Simulation summary

Task: estimate the HSE06 result for Na$_2$BaO$_2$ (C2/c).
Answer: theoretical E$_g$^dir 3.41 eV, crystallographic density D$_x$ 3.98 g/cc and decomposition energy ΔE$_d$ (compound minus competing phases) 94 meV atom⁻¹

Task: estimate the r²SCAN result for FeRhIr (Cmmm).
Answer: largest site-resolved magnetic moment 3.20 Bohr magnetons, saturation magnetic polarisation J$_s$ 0.00 T, magnitude of the spin polarization at the Fermi level 0.0 % and energy change from FM to the most stable non-FM ordering -55.9 meV per magnetic atom

Task: estimate the r2SCAN+rVV10 result for CsAuHfSe2S (Cmcm).
Answer: atomic volume 26 Å^3/atom

Q: What does r²SCAN give for Cr$_3$Ni (P4/mmm)?
A: The crystallographic density D$_x$ is 7.05 g/cc, the decomposition energy ΔE$_d$ (compound minus competing phases) is 89 meV atom⁻¹, the cohesive energy is 3.69 eV atom⁻¹ and the density of states at the Fermi energy is 0.75 per eV per atom.